formula  space group  method  remark  result
cubic Zn4InSn  F-43m  r²SCAN  elastically unstable  elastic constant C11 59.7 GPa; elastic constant C12 68.2 GPa; elastic constant C44 0.6 GPa
monoclinic C6H4CuN6O2  P2_1/m  r2SCAN+rVV10  -  elastic constant C46 0.8 GPa
SrIrF6  P-1  r²SCAN  -  elastic constant C45 5.3 GPa; elastic constant C46 4.2 GPa; elastic constant C56 10.0 GPa
monoclinic Ca3PtSi3  C2/m  r²SCAN  -  elastic constant C44 50.1 GPa; elastic constant C55 40.1 GPa; elastic constant C66 43.2 GPa; elastic constant C15 -9.5 GPa; elastic constant C25 0.5 GPa; elastic constant C35 2.6 GPa
monoclinic LaNiGa  P2_1/c  r²SCAN  -  elastic constant C46 -16.3 GPa
YSc2IrO8  Cmmm  r²SCAN  -  elastic constant C44 65.4 GPa; elastic constant C55 63.5 GPa; elastic constant C66 22.3 GPa
triclinic Cu4O(AsO4)2  -  r²SCAN  -  elastic constant C45 1.9 GPa; elastic constant C46 -1.5 GPa; elastic constant C56 -4.1 GPa
tetragonal La2Cu3AuAl4  P-4m2  r²SCAN  -  elastic constant C11 154 GPa; elastic constant C12 44.2 GPa; elastic constant C13 76.1 GPa; elastic constant C33 123 GPa; elastic constant C44 50.4 GPa; elastic constant C66 32.8 GPa
LiMgAl3H12  P21/c  r²SCAN  -  elastic constant C46 -0.6 GPa
rhombohedral Co2NiCu  R3m  r²SCAN  -  elastic constant C11 369 GPa; elastic constant C12 143 GPa; elastic constant C13 108 GPa; elastic constant C33 376 GPa; elastic constant C44 73.8 GPa; elastic constant C14 41.9 GPa
LuMnSi  Pnma  r²SCAN  -  elastic constant C44 88.3 GPa; elastic constant C55 51.2 GPa; elastic constant C66 92.9 GPa
stannite Cu2MnGeTe4  -  r2SCAN+rVV10  -  elastic constant C11 72.0 GPa; elastic constant C12 46.3 GPa; elastic constant C13 44.4 GPa; elastic constant C33 71.5 GPa; elastic constant C44 28.4 GPa; elastic constant C66 30.4 GPa
monoclinic Pd8Ga2Se  C2/m  r²SCAN  -  elastic constant C11 160 GPa; elastic constant C12 125 GPa; elastic constant C13 126 GPa; elastic constant C22 216 GPa; elastic constant C23 153 GPa; elastic constant C33 188 GPa
monoclinic Ca2AlSbO6  P2_1/c  r²SCAN  -  elastic constant C46 7.6 GPa
orthorhombic YRuZn  Imma  r²SCAN  -  elastic constant C11 137 GPa; elastic constant C12 83.8 GPa; elastic constant C13 118 GPa; elastic constant C22 213 GPa; elastic constant C23 82.4 GPa; elastic constant C33 164 GPa
monoclinic Ba2MgSn3  Cm  r²SCAN  -  elastic constant C44 20.0 GPa; elastic constant C55 20.7 GPa; elastic constant C66 29.3 GPa; elastic constant C15 -7.1 GPa; elastic constant C25 -6.3 GPa; elastic constant C35 -10.9 GPa
monoclinic Mg2CuGe2  C2/m  r²SCAN  -  elastic constant C11 101 GPa; elastic constant C12 42.3 GPa; elastic constant C13 75.2 GPa; elastic constant C22 148 GPa; elastic constant C23 50.0 GPa; elastic constant C33 93.9 GPa
monoclinic BaLu2Si3O10  P2_1/m  r²SCAN  -  elastic constant C44 35.5 GPa; elastic constant C55 60.7 GPa; elastic constant C66 62.9 GPa; elastic constant C15 -15.0 GPa; elastic constant C25 9.0 GPa; elastic constant C35 -27.0 GPa
monoclinic ordered SiSe0.5S1.5  Cm  r2SCAN+rVV10  -  elastic constant C44 3.3 GPa; elastic constant C55 4.5 GPa; elastic constant C66 3.3 GPa; elastic constant C15 -4.5 GPa; elastic constant C25 3.2 GPa; elastic constant C35 4.5 GPa
tetragonal Ca2YW2O8(AsO4)  I4_1/a  r²SCAN  -  elastic constant C16 -19.0 GPa
monoclinic TmNbO4  C2/c  r²SCAN  -  elastic constant C44 55.3 GPa; elastic constant C55 96.7 GPa; elastic constant C66 59.5 GPa; elastic constant C15 24.7 GPa; elastic constant C25 -5.2 GPa; elastic constant C35 -27.4 GPa
Mg2CoIr5B2  P4/mbm  r²SCAN  -  elastic constant C11 329 GPa; elastic constant C12 205 GPa; elastic constant C13 151 GPa; elastic constant C33 467 GPa; elastic constant C44 113 GPa; elastic constant C66 104 GPa
Bi2Al4O9  Pbam  r²SCAN  -  elastic constant C11 191 GPa; elastic constant C12 90.0 GPa; elastic constant C13 60.9 GPa; elastic constant C22 212 GPa; elastic constant C23 71.0 GPa; elastic constant C33 260 GPa
monoclinic RbInF4·2H2O  C2/c  r²SCAN  -  elastic constant C46 0.9 GPa
Zr6RhSb2  P-62m  r²SCAN  -  elastic constant C11 213 GPa; elastic constant C12 89.3 GPa; elastic constant C13 79.9 GPa; elastic constant C33 191 GPa; elastic constant C44 77.7 GPa
SrNi(SO4)2  R-3  r2SCAN+U  -  elastic constant C11 145 GPa; elastic constant C12 44.7 GPa; elastic constant C13 43.4 GPa; elastic constant C33 85.8 GPa; elastic constant C44 47.0 GPa; elastic constant C14 11.1 GPa
monoclinic NaBaFe2F9  P2_1/c  r2SCAN+U  -  elastic constant C11 79.6 GPa; elastic constant C12 33.7 GPa; elastic constant C13 34.1 GPa; elastic constant C22 95.4 GPa; elastic constant C23 41.0 GPa; elastic constant C33 87.4 GPa
NaBe2AsH2  P21/m  r²SCAN  -  elastic constant C11 27.0 GPa; elastic constant C12 8.3 GPa; elastic constant C13 18.7 GPa; elastic constant C22 129 GPa; elastic constant C23 8.4 GPa; elastic constant C33 46.5 GPa
triclinic Ag2OF3  P-1  r2SCAN+rVV10  -  elastic constant C24 -9.9 GPa; elastic constant C25 3.1 GPa; elastic constant C26 10.5 GPa; elastic constant C34 -11.0 GPa; elastic constant C35 3.9 GPa; elastic constant C36 2.4 GPa
monoclinic Pr2Te4O11  C2/c  r²SCAN  -  elastic constant C46 -8.9 GPa
monoclinic TlIn5Se7  P2_1/m  r2SCAN+rVV10  -  elastic constant C11 74.0 GPa; elastic constant C12 28.1 GPa; elastic constant C13 28.6 GPa; elastic constant C22 83.6 GPa; elastic constant C23 29.2 GPa; elastic constant C33 57.4 GPa
monoclinic BiMgO3  P2_1/c  r²SCAN  -  elastic constant C11 230 GPa; elastic constant C12 107 GPa; elastic constant C13 80.4 GPa; elastic constant C22 262 GPa; elastic constant C23 89.6 GPa; elastic constant C33 221 GPa